With HSE12s, we obtain for Rb2KAu3Bi2 intermetallic (R-3m) (at 3 GPa) a theoretical minimum vertical band gap of 1.456 eV.

Calculations on monoclinic Hf<sub>2</sub>SrBa<sub>3</sub>S<sub>8</sub> (C2) with rev-vdW-DF2 yield a theoretical minimum vertical band gap of 2.896 eV.